Crystal & Space group & Case & Theory & Calculated height of the onset of absorption above the band gap [eV] & Spread of the onset of absorption between polarisations [eV] & Absorption coefficient at 589 nm [per μm] & Limiting solar efficiency of a film 500 nm thick [%] & Refractive index at 589 nm & Birefringence at 589 nm \\
\hline
rhombohedral Bi1 Ca2 Cl1 & R-3m, no. 166 & gap: HSE06, wavelength: 589, thickness: 500 & an independent-particle absorption spectrum (r²SCAN+rVV10, shifted to HSE06's gap) & 0.13 & 0.75 & 13.74 & 24.8 & 3.07 & 0.296 \\